formula  symmetry  case  theory  remark  isotropic hyperfine coupling constant of ⁶⁷Zn [MHz]  Zn-67 anisotropic HFCC A_dip (A∥ = A_iso + 2A_dip) [MHz]
wurtzite ZnO  P63mc  S on O's site next to a vacancy of Zn, charge +1, spin 1/2, about C1 symmetry, nucleus: Zn with 4 O at 1.94 to 1.98 Å, 3.57 Å from the atom with the most spin  r2SCAN on HSE06 geometries  the isotropic part lacks core polarization  -6.89  1.16